compound & symmetry & system & method & remark & result \\
\hline
a-InGaZnO$_4$ at a low density of 5.53 g/cm³ & - & O atom (bonded to 2 In and 1 Ga; 3.48 Å from the defect) at interstitial H (charge -1; as H on metal; nearest metals In at 1.8 Å, In at 2.0 Å, In at 3.3 Å, Zn at 3.4 Å and Ga at 3.4 Å) & LAK on r2SCAN geometries & such values missed their lab check; a learned potential made the glass; usually not the lowest form at this charge & quadrupole coupling C_Q of ¹⁷O 4.50 MHz \\
amorphous indium gallium zinc oxide with an atomic ratio of In:Ga:Zn = 1:4:1 & - & Ga atom (bonded to 5 O; 2.56 Å from the defect) at interstitial H (charge -1; as a hydroxyl; nearest metals Ga at 2.6 Å, In at 2.7 Å, In at 2.8 Å, In at 2.9 Å and Zn at 2.9 Å) & r2SCAN & not checked against measurements; a learned potential made the glass; metals trap two of the electrons, and in HSE06 such forms are almost never as stable as charge +1; includes a lasting rearrangement of the glass; without the cell's charged background, about 0.2 eV higher per unit of positive charge; with the core hole its sign may differ & initial-state Ga 1s binding-energy shift (relative to its element's mean in the defect-free film) -0.17 eV; initial-state Ga 1s binding-energy shift (relative to the same atom without the defect) 0.07 eV \\
Si3≡Si• dangling bond near the Al$_2$O$_3$/Si(001) interface & - & 0.5 Å into the Si from interface 2, the lower (001) face of Si against Al2O3, total charge 0, reaction: Si• + H2 → Si-H + H & r2SCAN+rVV10 & one path at one site in one model; the released atom ends up bonded, not free; the same calculation in HSE06 missed its lab check & energy of the initial state relative to the neutral dangling bond alone and H2 in the gas 0.01 eV; energy of the transition state relative to the neutral dangling bond alone and H2 in the gas 0.98 eV; energy of the final state relative to the neutral dangling bond alone and H2 in the gas 0.07 eV; reaction energy from separated reactants to separated products 1.15 eV \\
Pb$_3$Zr$_5$ & P6$_3$/mcm, No. 193 & r2SCAN structure & LAK + Boltzmann transport with a constant relaxation time & the same calculation in r2SCAN missed its lab check on Hall coefficients for a constant mean free path; a component's sign depends on the scattering that is assumed & ordinary weak-field Hall coefficient at 295 K (negative if electron-like) (field along a) 0.445 ×10⁻¹⁰ m³/C; ordinary weak-field Hall coefficient at 295 K (negative if electron-like) (field along c) 13.3 ×10⁻¹⁰ m³/C; ordinary weak-field Hall coefficient at 295 K (negative if electron-like) (averaged over directions) 4.73 ×10⁻¹⁰ m³/C \\
pristine Ru(0001) & - & C atom (in C5H5; bonded to H and 2 C, and to 2 Ru of the surface) of the adsorbed product of the step RuCp2 → Ru(C5H5)* + C5H5*, coverage 0.99 per nm² & RPBE ΔSCF on r2SCAN+rVV10 geometries & its lab check passed, but had no case like this; the product may have lower forms & core-level C 1s binding energy (from the Fermi level, calibrated to one measured line) 284.49 eV \\
amorphous SiO$_2$ with 4.1 OH/nm² & - & reaction O-H* + Ru(EtCp)2 → O-Ru(EtCp)* + EtCpH (Ru(EtCp)2 = bis(ethylcyclopentadienyl)ruthenium) at a full inhibitor layer of CF3COOH (bound by CF3COOH + OH* → C2O2F3* + H2O; 3.4 per nm²), less one molecule per cell,, 1.45 nm² cell & r2SCAN+rVV10 & an unconfirmed saddle; one patch of a glass that a learned potential made; the slab has a lower form & Bader charge of the reacting O atom at the transition state -1.46 e; Bader charge of the reacting H atom at the transition state 0.42 e; Bader charge of the reacting Ru atom at the transition state 0.78 e; Bader charge of the reacting C atom at the transition state -0.18 e \\
RhTe$_2$ & Pa-3, No. 205 & r2SCAN structure & PBEsol + Boltzmann transport with a constant mean free path & the same calculation in r2SCAN missed its lab check & ordinary weak-field Hall coefficient at 295 K (negative if electron-like) -1.86 ×10⁻¹⁰ m³/C \\
the gas-phase reaction Co(tfac)2 → Co(tfac) + tfac & - & tfac: trifluoroacetylacetonato & ωB97M(2)//PBE0-D3(BJ) & not checked against measurements & bond dissociation enthalpy at 298 K 427.6 kJ/mol \\
Si & - & Ge-vacancy complex (GeSi–VSi), charge +1, spin 1/2, about Cs symmetry & HSE06 & sensitive to the k-mesh & net spin on all the Ge atoms 0.06 electrons; net spin on all the Si atoms 0.94 electrons \\
MoF4 adsorbed on Mo(110) precovered with 23.2 B per nm² & - & 1.12 nm² cell & rev-vdW-DF2 & this method missed its lab check on clean surfaces; an adsorbed state may be short-lived; a ligand has nearly left the adsorbed molecule & adsorption energy (negative if bound) -3.31 eV; change in adsorption energy from the clean surface (positive if weaker) 1.03 eV \\
Al_Ga with added H near the a-HfO$_2$/a-InGaZnO$_4$ interface & - & 1.0 Å into the amorphous InGaZnO4 from interface 1 & HISS & one site in one model; not checked against measurements & binding energy (positive if bound) relative to a free H atom (Fermi level at the VBM of amorphous InGaZnO4) 6.82 eV; binding energy (positive if bound) relative to a free H atom (Fermi level at mid-gap of amorphous InGaZnO4) 5.05 eV; binding energy (positive if bound) relative to a free H atom (Fermi level at the CBM of amorphous InGaZnO4) 3.27 eV \\
Mo(CO)6 adsorbed on hydroxylated monoclinic HfO2(-111), with 2.3 terminal OH, 2.3 bridging OH and 2.3 H2O per nm² & - & coverage 0.76 per nm², intact & ωB97M-V//r2SCAN+rVV10 & not checked against measurements & adsorption energy (negative if bound) -0.68 eV \\